Calculated properties

## SnPbSi2CGe3 (Cm)
DFT (LDA) results
remark: doubtful: it includes the strain energy of another functional's geometry
energy of mixing from Sn2Si2CGe3 and Pb2Si2CGe3 in the Cm structure: 14.79 meV/atom